First-principles data

tetragonal Au2NiPd3 in P4/mmm, ferromagnetic (110) sheets with alternating magnetization by BLYP (remark: doubtful: it includes the strain energy of another functional's geometry) => total energy relative to the FM-initialised calculation 54.22 meV per Ni atom
hexagonal Ni6PtPd in P-6m2, ferromagnetic (0001) sheets with alternating magnetization by r²SCAN (remark: doubtful: it includes the strain energy of another functional's geometry) => total energy relative to the FM-initialised calculation 87.68 meV per Ni atom
tetragonal NiPt5 in P4/mmm, ferromagnetic (001) sheets with alternating magnetization by r²SCAN (remark: doubtful: differences from other cells or methods may come from unequal k-meshes, smearings or other settings) => total energy relative to the FM-initialised calculation -17.27 meV per Ni atom
orthorhombic Ni3Pd in Imm2, ferromagnetic (100) sheets with alternating magnetization by r²SCAN (remark: doubtful: it includes the strain energy of another functional's geometry) => total energy relative to the FM-initialised calculation 96.14 meV per Ni atom
tetragonal Ni4Pt in I4/mmm, nonmagnetic calculation by LDA (VWN) (remark: doubtful: it includes the strain energy of another functional's geometry) => total energy relative to the FM-initialised calculation 19.98 meV per Ni atom
tetragonal Bi2NiO6 in P42/mnm, nonmagnetic calculation by r²SCAN (remark: doubtful) => total energy relative to the FM-initialised calculation 676.1 meV per Ni atom
tetragonal ZnNiPt2 in I4/mmm, nonmagnetic calculation by AM05 (remark: doubtful: it includes the strain energy of another functional's geometry) => total energy relative to the FM-initialised calculation 18.10 meV per Ni atom
cubic NiCdRbCsF6 in F-43m, ferromagnetic (111) sheets with alternating magnetization by MS0 (remark: doubtful: it includes the strain energy of another functional's geometry) => total energy relative to the FM-initialised calculation -11.38 meV per Ni atom
monoclinic Ni4PdPt2 in C2/m, nonmagnetic calculation by BEEF-vdW (remark: doubtful: it includes the strain energy of another functional's geometry) => total energy relative to the FM-initialised calculation 70.33 meV per Ni atom
Ni8In in I4/mmm, no spin by MS-B86bl (remark: doubtful: it includes the strain energy of another functional's geometry) => total energy relative to the FM-initialised calculation 44.14 meV per Ni atom
triclinic Ni2Pt3 in P-1, ferromagnetic (100) sheets with alternating magnetization by vdW-DF2 (remark: doubtful: it includes the strain energy of another functional's geometry) => total energy relative to the FM-initialised calculation 33.36 meV per Ni atom
tetragonal Ni4Nb2TaHfSi8 in I4mm, nonmagnetic calculation by optB88-vdW (remark: doubtful: it includes the strain energy of another functional's geometry) => total energy relative to the FM-initialised calculation 0.13 meV per Ni atom
monoclinic Ni4Au5 in C2/m, nonmagnetic calculation by LDA (remark: doubtful: it includes the strain energy of another functional's geometry) => total energy relative to the FM-initialised calculation 2.03 meV per Ni atom
monoclinic PbNiK2O4 in P2/m, nonmagnetic calculation by HISS (remark: doubtful: it includes the strain energy of another functional's geometry) => total energy relative to the FM-initialised calculation 2049 meV per Ni atom
cubic InNi3 in Pm-3m, nonmagnetic calculation by WC (remark: doubtful: it includes the strain energy of another functional's geometry) => total energy relative to the FM-initialised calculation 4.05 meV per Ni atom
monoclinic Ni4Au3 in C2/m, nonmagnetic calculation by TM (remark: doubtful: it includes the strain energy of another functional's geometry) => total energy relative to the FM-initialised calculation 25.78 meV per Ni atom
tetragonal NiSr2O4 in I4/mmm, ferromagnetic (101) sheets with alternating magnetization by r²SCAN (remark: doubtful: it includes the strain energy of another functional's geometry) => total energy relative to the FM-initialised calculation -0.99 meV per Ni atom
trigonal NiSn2F6 in P-3, ferromagnetic (10-11) sheets with alternating magnetization by B3LYP (remark: doubtful: it includes the strain energy of another functional's geometry) => total energy relative to the FM-initialised calculation 3.52 meV per Ni atom
orthorhombic ZnNi4Pt in Cmmm, ferromagnetic (001) sheets with alternating magnetization by r²SCAN (remark: doubtful: it includes the strain energy of another functional's geometry) => total energy relative to the FM-initialised calculation 59.31 meV per Ni atom
tetragonal Ni2MgO4 in I41/a, nonmagnetic calculation by LDA (remark: doubtful: it includes the strain energy of another functional's geometry) => total energy relative to the FM-initialised calculation 111.3 meV per Ni atom
monoclinic GaNiLa2O6 in C2/m, ferromagnetic (010) sheets with alternating magnetization by HSE06 (remark: doubtful: it includes the strain energy of another functional's geometry) => total energy relative to the FM-initialised calculation -10.66 meV per Ni atom
2H-cesium nickel fluoride, ferromagnetic (0001) sheets with alternating magnetization by PBEsol+U (remark: doubtful: it includes the strain energy of another functional's geometry) => total energy relative to the FM-initialised calculation 6.01 meV per Ni atom
monoclinic Ni2Pd3 in C2/c, nonmagnetic calculation by HSE06 (remark: doubtful: it includes the strain energy of another functional's geometry) => total energy relative to the FM-initialised calculation 955.2 meV per Ni atom
LaNi2S4 in I41/a, no spin by HSE06 (remark: doubtful: it relaxed to a cell whose proportions differ from the given one's by over 8%) => total energy relative to the FM-initialised calculation 73.09 meV per Ni atom
Ni5Sn in R32, no spin by r²SCAN (remark: doubtful: it includes the strain energy of another functional's geometry) => total energy relative to the FM-initialised calculation 7.32 meV per Ni atom
rhombohedral NiPt in R-3m, nonmagnetic calculation by BEEF-vdW (remark: doubtful: it includes the strain energy of another functional's geometry) => total energy relative to the FM-initialised calculation 80.59 meV per Ni atom
monoclinic Ni5Pd in C2/m, ferromagnetic (010) sheets with alternating magnetization by SOGGA (remark: doubtful: it includes the strain energy of another functional's geometry) => total energy relative to the FM-initialised calculation 53.69 meV per Ni atom